formula, theory, remark, result, expt.
Rh/6H-SiC (000-1) interface, r2SCAN with HSE06 band edges, this method failed its lab check, Ec − EF at the interface 1.13 eV; EF − Ev at the interface 1.77 eV, -
Be5Au on GaN(000-1), r2SCAN with HSE06 band edges, this method failed its lab check, Ec − EF at the interface 1.84 eV; EF − Ev at the interface 1.31 eV, -
YSe/O-terminated diamond (111) interface, r2SCAN with HSE06 band edges, this method failed its lab check, Ec − EF at the interface 4.26 eV; EF − Ev at the interface 1.03 eV, -
Hf2Ga/ZnO (000-1) interface, r2SCAN with HSE06 band edges, this method failed its lab check, Ec − EF at the interface -0.42 eV; EF − Ev at the interface 2.92 eV, -
Ta5N6 (10-10) [P6_3/mcm]/CuBS2 (101) [I-42d] interface, r2SCAN+rVV10 with HSE06 band edges, this method failed a lab check: a barrier's change between two metals on one substrate, Ec − EF at the interface 1.42 eV; EF − Ev at the interface 1.32 eV, -
SrSn (001) [Cmcm]/HfS2 (0001) [P-3m1] interface, r2SCAN+rVV10 with HSE06 band edges, this method failed a lab check: a barrier's change between two metals on one substrate, Ec − EF at the interface 0.23 eV; EF − Ev at the interface 1.62 eV, -
interface between Pt (111) and ZnO (11−20), r2SCAN+rVV10 with HSE06 band edges, -, Ec − EF at the interface 0.60 eV, "Pt on ZnO: Schottky barrier for electrons = 0.75 eV (298 K, vacuum-cleaved surface, photoresponse)"
W2B/CdSe (0001) interface, r2SCAN with HSE06 band edges, this method failed its lab check, Ec − EF at the interface -0.46 eV; EF − Ev at the interface 1.88 eV, -
interface between Nb (110) and LaScO3 (001), r2SCAN+rVV10 with HSE06 band edges, -, Ec − EF at the interface 1.81 eV, -
interface between V (110) and Sc2O3 (110), r2SCAN+rVV10 with HSE06 band edges, -, Ec − EF at the interface 1.40 eV, -
Pb(111) on ZrSiO4(100) (zircon structure), r2SCAN+rVV10 with HSE06 band edges, -, Ec − EF at the interface 1.70 eV, -
HfSi2 (010) [Cmcm]/SnO (001) [P4/nmm] interface, r2SCAN+rVV10 with HSE06 band edges, this method failed a lab check: a barrier's change between two metals on one substrate, Ec − EF at the interface -0.28 eV; EF − Ev at the interface 0.52 eV, -